Calculated properties

crystal	system	functional	remark	log10 of the net rate per site in s⁻¹, ignoring competing reactions (250 °C)	log10 of the net rate per site in s⁻¹, ignoring competing reactions (400 °C)	log10 of the net rate per site in s⁻¹, ignoring competing reactions (550 °C)
SiOCH, modeled as methylated amorphous SiO2 with 2.8 Si-CH3 and 1.4 OH per nm²	reaction O-[C3H9Si]* + Si2Cl6 → O-Si(SiCl3)Cl2* + [C3H9Si]Cl at a full inhibitor layer of (dimethylamino)trimethylsilane (bound by SiMe3(NMe2) + H* → SiC3H9* + C2H7N; 0.7 per nm²), lateral cell area 1.45 nm², under 10 Pa of gas	transition-state theory on HSE06-D3(BJ)//r2SCAN+rVV10	not checked against measurements; an unconfirmed saddle; one patch of a glass that a learned potential made; the slab may have a lower form; with estimated vibrations	-20.1	-16.0	-13.3
a-Si3N4 with an areal density of 4.3 per nm² for NH2 and 4.3 per nm² for NH	reaction [C4H7O2]* + MoO2Cl2 → Cl* + [C4H7O2]MoO2Cl at a full inhibitor layer of butanoic acid (bound by nPrCOOH + NH2* → C4H7O2* + NH3; 4.3 per nm²), lateral cell area 1.16 nm², under 10 Pa of gas	transition-state theory on HSE06-D3(BJ)//r2SCAN+rVV10	not checked against measurements; a higher saddle may lie on the way; from a constrained structure, not a true saddle; its edge-sharing tetrahedra may be unusually reactive; one patch of a glass that a learned potential made; other bonds change too; the slab has a lower form; the true top may be higher; with estimated vibrations	-22.4	-17.5	-14.4
clean W(110) surface	reaction SiH2I2 → SiH2I* + I* at a full inhibitor layer of aniline (bound by aniline → C6H6N* + ½ H2; 2.0 per nm²), less one molecule per cell,, lateral cell area 1.48 nm², under 10 Pa of gas	transition-state theory on optB88-vdW//r2SCAN+rVV10	not checked against measurements; an upper limit; other bonds change too; with estimated vibrations	4.1	4.1	4.0